Computed values

According to rVV10, Nb substituting for Hf (site 2 of 4) in Hf4SnS3Se7 [P3m1] (1 in 12) (remark: doubtful: the moment doesn't fit the electron count, so bands are partly filled on this k-mesh) has a total spin moment per cell of 0.625 μB and a largest on-site spin moment of 0.387 μB. At the r2SCAN+D3(BJ)-ATM level, Lu substituting for Ti (Lu<sub>Ti</sub>) in monoclinic barium orthotitanate (1 in 4) shows a total spin moment per cell of 1 μB and a largest on-site spin moment of 0.523 μB.